| Compound | Space group | Theory | Result |
|---|---|---|---|
| Bi2NiScO6 | Pc, no. 7 | r2SCAN+U | elastic constant C44 74.6 GPa; elastic constant C55 74.0 GPa; elastic constant C66 56.8 GPa; elastic constant C15 -3.3 GPa; elastic constant C25 -3.4 GPa; elastic constant C35 4.5 GPa |
| Y6BiS4 | Cmcm, no. 63 | r²SCAN | E_F-referenced center of mass of the occupied S 3p partial DOS -5.46 eV |
| SrThN2 | R-3m | r2SCAN shifted to the HSE06 gap + SOC | refractive index at 589 nm (E ⊥ c) 2.88; refractive index for 589 nm light polarised parallel to the c-axis 2.69 |
| ThRh | Cmcm | r²SCAN | plasma energy ħω_p 5.42 eV; √⟨v_F²⟩ 6.57 ×10⁵ m/s; ρ_0 × λ 11.6 ×10⁻¹⁶ Ω m²; minimum unscreened plasma frequency 4.49 eV; highest plasma frequency ω_p in any direction 6.16 eV; resistivity–mean free path product along the best axis 9.08 ×10⁻¹⁶ Ω m² |
| C10H20O2 | P21 | r2SCAN+rVV10 | formation enthalpy -0.28 eV/atom |
| Ca5Mg2Zn | Pbam, no. 55 | r²SCAN | electric field gradient V_zz at Mg -0.31 ×10²¹ V/m²; (V_xx − V_yy)/V_zz at the Mg site 0.84; Mg quadrupolar coupling constant C_Q (absolute value) 1.49 MHz; position of the highest-frequency peak in the magnesium NQR spectrum 0.403 MHz; electric field gradient V_zz at Zn 3.11 ×10²¹ V/m²; (V_xx − V_yy)/V_zz at the Zn site 0.01 |
| C20H36Sn2 | P-1, no. 2 | r2SCAN+rVV10 | B/G ratio 1.81; speed of longitudinal sound waves 3.30 km/s; speed of sound (transverse waves) 1.86 km/s; Debye sound velocity v_D 2.07 km/s; θ_D 300 K; lower limit of lattice thermal conductivity 0.93 W/(m·K) |
| Ba2BiTeO6 | Fm-3m, no. 225 | r²SCAN | position of the highest-frequency peak in the oxygen NQR spectrum 1.86 MHz |
| Pd2PtAgB | P4/mmm, no. 123 | r²SCAN | G-modulus 54.6 GPa; modulus of elasticity 148 GPa; Poisson's ratio σ 0.36; crystal density 12.1 g/cm3; hydrostatic bulk modulus 173 GPa; elastic anisotropy index Aᵁ 1.7 |
| Y5AsSe5 | C2/m | r2SCAN+rVV10 | λ_dip (reflectance) 670 nm; R at the reflectance dip 6 % |
| C15H9N | Fdd2, no. 43 | r2SCAN+rVV10 | energy above the hull (EAH) 345 meV per atom; cohesive energy per atom 5.45 eV/atom; crystal density 1.35 g/cm3 |
| SrAgZn | C2/m, no. 12 | r²SCAN | energy width ΔE of the hyperbolic window 0.00 eV; average interband dielectric loss factor ε″ over the 800–2500 nm band 32 |
| RbBaPdF6 | Imma, no. 74 | r2SCAN shifted to the HSE06 gap | long-wavelength limit of the optical refractive index n_∞ 1.62; electronic dielectric constant 2.64; index of refraction at 589 nm 1.70; optical anisotropy Δn in the long-wavelength limit 0.178; optical birefringence at 589 nm 0.321; reciprocal dispersive power 8.1 |
| CaNpO2(SeO3)2 | P-1, no. 2 | r2SCAN+U | mean atomic volume 15.3 A^3/atom |
| LiBaP | P6_3/mmc, no. 194 | r2SCAN+rVV10 | elastic constant C11 88.6 GPa; elastic constant C12 19.0 GPa; elastic constant C13 25.7 GPa; elastic constant C33 71.6 GPa; elastic constant C44 33.7 GPa |
| Cu5Au2Zn5 | C2/m, no. 12 | r²SCAN | mean atomic volume 13.4 A^3/atom |
| LaNiPtAl5 | Imm2, no. 44 | r²SCAN | Ni quadrupolar coupling constant C_Q (absolute value) 5.35 MHz; position of the highest-frequency peak in the nickel NQR spectrum 2.91 MHz |
| Cs4K2SbAs | P-6m2, no. 187 | r2SCAN+rVV10 | bulk modulus B 13 GPa |
| BaV(PO4)2 | P-1 | r2SCAN+U | ⟨q_Bader⟩(Ba) 1.71 e; ⟨q_Bader⟩(V) 2.34 e; ⟨q_Bader⟩(P) 3.88 e; ⟨q_Bader⟩(O) -1.48 e |
| Sr3CaTi4O12 | C2, no. 5 | r²SCAN | titanium 3d occupation number per atom 2.0; occupied Ti 3d band center relative to the valence band maximum -3.24 eV; oxygen 2p occupation number per atom 5.1; occupied O 2p band center relative to the valence band maximum -2.17 eV |
| BaVMo2O8 | P-3m1, no. 164 | r2SCAN+U | electron effective mass in the ab plane 2.4 mₑ; effective mass of electrons along the crystallographic c axis 2.4 mₑ |
| CuSe2O5 | Pbcn, no. 60 | r2SCAN+U | Se–O nearest-neighbor distance 1.66 angstrom; Cu–O nearest-neighbor distance 1.95 angstrom |
| SrAg6In2 | P4/mmm, no. 123 | r²SCAN | ε_1 at 633 nm -15; imaginary part of the dielectric constant at a wavelength of 633 nm 11 |
| Rb3Y2ScS6 | C2/m, no. 12 | r2SCAN+rVV10 | elastic constant C46 11.5 GPa |